[GGA-PBEsol] AgTePS (Cc): lattice constant a = 13.24 Å, lattice constant b = 4.358 Å, lattice constant c = 12.59 Å, β of the conventional cell = 94.07 °
[GGA-PBE] tungsten hemiboride (I4/mcm), Ti replacing W, under -2% of biaxial strain in the (001) plane, 1 in 16: lattice constant a = 5.470 Å, lattice constant c = 4.874 Å, mean distance from the doped site to its 15 nearest neighbours = 2.751 Å, change in volume per atom = -0.294 %
[GGA-PBE] La3AgSiS7 (P63): lattice constant a = 10.49 Å, lattice constant c = 5.835 Å [experiment: a = 10.39 Å (hexagonal)]
[GGA-PBE] ordered Ta0.4Nb0.6N (P-6m2), O replacing N (site 3 of 3), 6.67% O: lattice constant a = 2.957 Å, lattice constant c = 14.47 Å, mean distance from the doped site to its 6 nearest neighbours = 2.261 Å, change in volume per atom = 0.142 %
[GGA-PBEsol] Al3Ga2In2P7 (I-4m2): lattice constant a = 3.940 Å, lattice constant c = 39.04 Å
[rev-vdW-DF2] Ni2SbPS6 (P31m), Cu replacing Ni, 16.7% Cu: lattice constant a = 5.943 Å, lattice constant c = 6.238 Å, mean distance from the doped site to its 6 nearest neighbours = 2.458 Å, change in volume per atom = 0.402 %
[GGA-PBE] ordered In0.2Al0.8P0.6As0.4 (R3m): lattice constant a = 4.019 Å, lattice constant c = 49.24 Å, density = 3.366 g/cm³, mean distance to the nearest neighbour = 2.418 Å, shortest distance between two atoms = 2.369 Å
[GGA-PBEsol] orthorhombic NiTiSi, Ge replacing Si, 1 in 8: lattice constant a = 6.103 Å, lattice constant b = 3.636 Å, lattice constant c = 6.967 Å, mean distance from the doped site to its 9 nearest neighbours = 2.495 Å, change in volume per atom = 0.674 %